{"formula": "InAl2P3", "sg": "Imm2", "case": "on the lattice of InGa2P3", "xc": "PBEsol", "average distance from each atom to its closest neighbor [Å]": 2.383, "mean distance between the aluminum site and the 4 closest atoms [Å]": 2.366}
{"formula": "sudburyite (palladium antimonide)", "sg": "P63/mmc", "xc": "SCAN", "electronic density of states near the Fermi level (within about 0.2 eV) [states/eV per atom]": 0.432, "average electron speed at the Fermi level [10⁵ m/s]": 8.023}
{"formula": "Zn3S2Se", "sg": "P3m1", "case": "P3m1 order with 33% unlike pairs", "xc": "r²SCAN+D3(BJ)", "remark": "doubtful: it includes the strain energy of another functional's geometry", "formation energy per atom [eV/atom]": -1.0}
{"formula": "WTaS2Se2", "sg": "P-6m2", "xc": "PBE+D3(BJ)", "volume per atom [Å^3/atom]": 19}
{"formula": "SnZrHfS6", "sg": "P3m1", "xc": "PBE+D3(BJ)", "electron effective mass [m_0]": 0.54}
{"formula": "AuCoSe4", "sg": "P21/c", "case": "ε_biax = +2% in the (001) plane", "xc": "PET-MAD-S 1.6 (machine-learned potential)", "ΔE vs. the undeformed cell [meV/atom]": 6.915, "average in-plane stress (tensile positive) [GPa]": 2.748}
{"formula": "CdCaAsBr", "sg": "P-6m2", "case": "lattice parameters set to CaCdAsCl values", "xc": "MACE-MPA-0 (machine-learned potential)", "arithmetic mean of the Voigt and Reuss shear moduli [GPa]": 7.16, "VRH Young's modulus [GPa]": 20.61, "elastic constant C11 [GPa]": 77.49, "elastic constant C12 [GPa]": 76.50, "elastic constant C13 [GPa]": 22.39, "elastic constant C33 [GPa]": 114.2}
{"formula": "MnI2", "sg": "C2/m", "case": "+3.6% uniaxial strain along [010], other dimensions held", "xc": "rev-vdW-DF2", "remark": "doubtful", "electron effective mass [m_0]": 1.55}